At the DFT-PBE level, Ba3Al2Si2 (Immm) shows a net magnetic moment of 0.00 μB per atom.
According to r²SCAN+rVV10, ZrNF (Fmmm) has a density of 5.08 g/cm³ and a cohesive energy of 6.74 eV/atom.
According to PBE in a virtual crystal, W-4Os (ε_glide = −1%, ε_normal = +1%) (remark: counted from the easy core) has an energy of the hard core of 128 meV per b.
According to PBEsol, BN: monolayer hexagonal BN with 3 C added and 2 N removed, structure 34c524 has an energy from the start of -4.31 eV.
At the r²SCAN+rVV10 level, the (110) surface of Rb4In2O3 (C2/m) shows a semilocal ionisation energy of 1.85 eV and a semilocal electron affinity of 0.77 eV.
At the r²SCAN+rVV10 level, Rb2PdI4 (P4/mmm) shows a net magnetic moment of 0.00 μB per atom.
According to DFT-r2SCAN, the (001) face of Rb3W2Co4As6 (I4/mmm) (no spin) has a surface energy of 0.38 J/m².
At the learned potential, on a structure that it relaxed and DFT didn't level, the (0001) face of NiSnGe (R-3m) shows an adsorption energy of H by a learned potential, which relaxed the structure of 0.23 eV, an adsorption energy of CO by a learned potential, which relaxed the structure of -0.32 eV and an adsorption energy of H less that of CO by a learned potential, which relaxed the structure of 0.55 eV.
According to r²SCAN+U, Ba2NiMnO6 (P-3m1) has a density of 5.96 g/cm³ and an energy above competing phases of 0 meV/atom.
According to PBEsol, Si: the Si(001) surface with 2 P and 4 H added, structure ee3c59 has an energy from the start of 1.19 eV.
At the DFT-r2SCAN level, the (331) face of L21 Fe2TiSi (no spin) shows a surface energy of 3.34 J/m².
According to DFT-PBE, CsPd2BiSb (I4mm) has a formation energy of -0.37 eV per atom.